crystal & case & method & remark & adsorption energy, defined as E(adsorbate/surface) − E(surface) − E(free adsorbate) [eV] \\
\hline
MeSO3H adsorbed on amorphous SiO2 with 4.1 OH per nm² & coverage 0.69 per nm², intact & rev-vdW-DF2//r2SCAN+rVV10 & the same calculation in r2SCAN+rVV10 missed its lab check; distant slab atoms move, so it may depend on the cell's size; one small patch, and a learned potential made the glass; the surface is metastable, as it has a lower form & -1.06 \\